Simulation summary

compound, space group, system, method, remark, thermoelectric power (TEP) at room temperature with doping of 1e+18 per cubic centimetre [μV/K], thermoelectric power (TEP) at room temperature with doping of 1e+19 per cubic centimetre [μV/K], thermoelectric power (TEP) at room temperature with doping of 1e+20 per cubic centimetre [μV/K], thermoelectric power (TEP) at room temperature with doping of 1e+21 per cubic centimetre [μV/K]
hexagonal LuAl₃C₃, P6₃/mmc, electrons, HSE06 with spin–orbit coupling, -, -470, -275, -107, -31
monoclinic SnSi₂O₆, C2/c, holes, HSE06 with spin–orbit coupling, -, 737, 539, 341, 149
triclinic BaY₂Si₂O₇F₂, P1̄, electrons, r²SCAN with spin–orbit coupling, -, -492, -298, -134, -47
tetragonal RhAsO₄, I4₁md, holes, r²SCAN with spin–orbit coupling, "The undoped crystal's own electrons and holes change the coefficient by 10 μV/K or more up to 10¹⁹ per cm³ at 300 K, up to 10²⁰ at 600 K and up to 10²¹ at 900 K, and the second set's often at heavier doping and lower temperature too. Those values, of which some even have their sign reversed, hang on the gap, and on giving electrons and holes the same relaxation time. r2SCAN usually makes a gap too narrow. HSE06 gives these bands a gap of 1.50 eV", 189, 468, 285, 126
cubic double perovskite Ba₂ZnUO₆, -, holes, r²SCAN with spin–orbit coupling, -, 666, 468, 275, 113
La2W2O9, P-1, holes, HSE06 with spin–orbit coupling, -, 658, 460, 264, 80
Au2AsP2, C2/m, holes, HSE06 with spin–orbit coupling, -, -35, 66, 76, 26
triclinic dimagnesium diborate, -, holes, r²SCAN with spin–orbit coupling, "The holes are so heavy that they may hop rather than move in bands, which the calculation assumes", 742, 543, 345, 152
orthorhombic Ba₄PtTi₂O₁₀, Cmce, electrons, r²SCAN with spin–orbit coupling, -, -652, -454, -258, -87
Ba2(NO3)(OH)3, P-62m, holes, HSE06 with spin–orbit coupling, -, 568, 372, 196, 105
CdUO4, Cmmm, electrons, r²SCAN with spin–orbit coupling, "The electrons are so heavy that they may hop rather than move in bands, which the calculation assumes", -787, -588, -390, -197
orthorhombic zirconium oxydifluoride, Pca2₁, electrons, r²SCAN with spin–orbit coupling, -, -768, -569, -372, -178